Computed values

| compound | space group | theory | lowest optical phonon at the zone centre (negative if imaginary) [cm⁻¹] |
|---|---|---|---|
| LaCu4Pd | F-43m | HISS | 78.75 |